Calculated properties

MnPbRb2Cl6 (space group Fm-3m) was studied in r2SCAN+U+rVV10, where its shortest Mn–Cl bond length equals 2.50 Å, its shortest Pb–Cl bond length equals 2.81 Å and its shortest Rb–Cl bond length equals 3.76 Å. SnGaPd6Ba2 (space group C2/m) was studied in r2SCAN, where its ε2^inter(3 eV) equals 9.4 and its ε2^inter(5 eV) equals 4.1.